transition-state theory on HSE06-D3(BJ)//r²SCAN+rVV10 predicts that the reaction AsH2C(CH3)3(g) → AsHC(CH3)3* + H* (dissociative adsorption; AsHC(CH3)3 goes to the In atom and H to the P atom) at two top atoms that face each other across a trough (bare In and bare P) on InP(110) (clean surface) (1.47 nm² surface cell) (remark: r2SCAN+rVV10 missed its lab check on barriers) has a log10 of the rate constant (s⁻¹) for reaction from the adsorbed state at 400 °C of 9.9, a log10 of the rate constant (s⁻¹) for reaction from the adsorbed state at 550 °C of 10.5 and a log10 of the rate constant (s⁻¹) for reaction from the adsorbed state at 700 °C of 10.8.